PBEsol, harmonic run on hexagonal AgRbSe (space group P63/mmc), element: Ag finished: lowest optical phonon at Γ (negative if imaginary) by PBEsol = 42 cm⁻¹, highest phonon at Γ without the LO shift by PBEsol = 155 cm⁻¹, lowest phonon among the waves that double the cell (negative if imaginary) by PBEsol = 26 cm⁻¹, most imaginary phonon (negative, or 0 if there is none) by PBEsol = 0 cm⁻¹, top of the phonon spectrum by PBEsol = 190 cm⁻¹, mean phonon frequency by PBEsol = 93 cm⁻¹
PBEsol, harmonic run on tetragonal LiLaC2N4 (space group I4/mcm) finished: lowest optical phonon at Γ (negative if imaginary) by PBEsol = 96 cm⁻¹, highest phonon at Γ without the LO shift by PBEsol = 2050 cm⁻¹, lowest phonon among the waves that double the cell (negative if imaginary) by PBEsol = -21 cm⁻¹, most imaginary phonon (negative, or 0 if there is none) by PBEsol = -21 cm⁻¹, top of the phonon spectrum by PBEsol = 2204 cm⁻¹
PBEsol, harmonic run on hexagonal AgSrP (space group P63/mmc), element: Sr finished: lowest optical phonon at Γ (negative if imaginary) by PBEsol = 79 cm⁻¹, highest phonon at Γ without the LO shift by PBEsol = 253 cm⁻¹, lowest phonon among the waves that double the cell (negative if imaginary) by PBEsol = 48 cm⁻¹, most imaginary phonon (negative, or 0 if there is none) by PBEsol = 0 cm⁻¹, top of the phonon spectrum by PBEsol = 311 cm⁻¹, mean phonon frequency by PBEsol = 145 cm⁻¹
PBEsol, harmonic run on monoclinic Ta2SrTl2O7 (space group C2/m) finished: lowest optical phonon at Γ (negative if imaginary) by PBEsol = 38 cm⁻¹, highest phonon at Γ without the LO shift by PBEsol = 750 cm⁻¹, lowest phonon among the waves that double the cell (negative if imaginary) by PBEsol = -76 cm⁻¹, most imaginary phonon (negative, or 0 if there is none) by PBEsol = -76 cm⁻¹, top of the phonon spectrum by PBEsol = 900 cm⁻¹
PBEsol, harmonic run on cubic IrSbTe (space group P213) finished: lowest optical phonon at Γ (negative if imaginary) by PBEsol = 91 cm⁻¹, highest phonon at Γ without the LO shift by PBEsol = 205 cm⁻¹, lowest phonon among the waves that double the cell (negative if imaginary) by PBEsol = 62 cm⁻¹, most imaginary phonon (negative, or 0 if there is none) by PBEsol = 0 cm⁻¹, top of the phonon spectrum by PBEsol = 222 cm⁻¹, mean phonon frequency by PBEsol = 153 cm⁻¹
PBEsol, harmonic run on HfCoH6 (space group F-43m) finished: lowest optical phonon at Γ (negative if imaginary) by PBEsol = 204 cm⁻¹, highest phonon at Γ without the LO shift by PBEsol = 1749 cm⁻¹, lowest phonon among the waves that double the cell (negative if imaginary) by PBEsol = 79 cm⁻¹, most imaginary phonon (negative, or 0 if there is none) by PBEsol = 0 cm⁻¹, top of the phonon spectrum by PBEsol = 1749 cm⁻¹, mean phonon frequency by PBEsol = 876 cm⁻¹